Crystal	Space group	System	Method	Remark	Result
ScZr	#156	tungsten dopant on a scandium site (site 2 of 5), 20% W-doped	rSCAN	-	electronic density of states near the Fermi level (within about 0.4 eV) 1.272 states/eV per atom
ordered Sn₀.₁Ge₀.₉	#160	gallium dopant on a tin site, 1/4 substitution	PBEsol	-	electronic density of states near the Fermi level (within about 0.4 eV) 0.088 states/eV per atom
Zr₂Ti₂C₃N	#160	-	r2SCAN	-	electronic density of states near the Fermi level (within about 0.4 eV) 0.193 states/eV per atom
ordered Si₀.₅Ge₀.₃₇₅Sn₀.₁₂₅	#8	-	r2SCAN	-	electronic density of states near the Fermi level (within about 0.4 eV) 0.085 states/eV per atom
TaNbCN	#160	-	rev-vdW-DF2	-	electronic density of states near the Fermi level (within about 0.4 eV) 0.309 states/eV per atom
LiCuZr4S8	I-4m2	neutral S vacancy (next to 1 Cu and 3 Zr), 28-atom cell	RPBE	doubtful: the average over energy may be far from the value at the Fermi level itself, and can even change the other way	electronic density of states near the Fermi level (within about 0.4 eV) 0.439 states/eV per atom
NbTi3O8	Cmmm	N substituting for O (site 2 of 3), 6.25% N	GFN1-xTB (tight binding)	-	electronic density of states near the Fermi level (within about 0.4 eV) 0.513 states/eV per atom
Nb₃VN₄	#187	carbon dopant on a nitrogen site (next to 6 Nb), 25% C-doped	LAK	-	electronic density of states near the Fermi level (within about 0.4 eV) 0.326 states/eV per atom
SrLiFeO₃	#10	fluorine dopant on an oxygen site (site 4 of 4), 16.7% F-doped	SCAN	-	electronic density of states near the Fermi level (within about 0.4 eV) 0.187 states/eV per atom; spin polarisation near the Fermi level -95.81 %; net magnetic moment of the simulation cell (spin only) 5 Bohr magnetons; largest on-site spin moment 2.301 Bohr magnetons
ordered Ba₀.₇₅Sr₀.₂₅Si₂	#12	germanium dopant on a silicon site (site 3 of 4), 1/24 substitution	PBEsol	-	electronic density of states near the Fermi level (within about 0.4 eV) 0.329 states/eV per atom
Fe2CoNi5	Pmmm	Al substituting for Fe, 1 in 8	r2SCAN	-	electronic density of states near the Fermi level (within about 0.4 eV) 0.491 states/eV per atom; spin polarisation near the Fermi level -42.46 %; net magnetic moment of the simulation cell (spin only) 40.66 Bohr magnetons; largest on-site spin moment 3.084 Bohr magnetons
hP12-WB2	P63/mmc	-	r2SCAN	-	electronic density of states near the Fermi level (within about 0.4 eV) 0.267 states/eV per atom
niobium	#229	-	WC	doubtful	electronic density of states near the Fermi level (within about 0.4 eV) 1.409 states/eV per atom
TaMoS2Se2	P3m1	-	LDA	doubtful	electronic density of states near the Fermi level (within about 0.4 eV) 0.358 states/eV per atom
Ni3Cu3Sb2	P-4m2	Ge substituting for Sb (next to 8 Cu and 4 Ni), 1 in 8	PBEsol	-	electronic density of states near the Fermi level (within about 0.4 eV) 0.532 states/eV per atom
TaInS₂	#156	-	PBEsol	-	electronic density of states near the Fermi level (within about 0.4 eV) 0.344 states/eV per atom